DFT results

formula; space group; functional; result
TlLa₂InO₆; P2₁/c, no. 14; r2SCAN; "mean Bader charge (Tl) 1.57 e; mean Bader charge (La) 2.16 e; mean Bader charge (In) 1.93 e; mean Bader charge (O) -1.30 e"
Y2Pd2Pb; P4/mbm; r2SCAN; "mean Bader charge (Y) 1.70 e; mean Bader charge (Pd) -1.33 e; mean Bader charge (Pb) -0.73 e"
Ca₃B₆O₁₁(OH)₂; P1̄, no. 2; r2SCAN; "mean Bader charge (Ca) 1.66 e; mean Bader charge (H) 0.61 e; mean Bader charge (B) 2.43 e; mean Bader charge (O) -1.60 e"
Ag₆AlSn; P4/mmm, no. 123; r2SCAN; "mean Bader charge (Ag) -0.21 e; mean Bader charge (Al) 1.01 e; mean Bader charge (Sn) 0.25 e"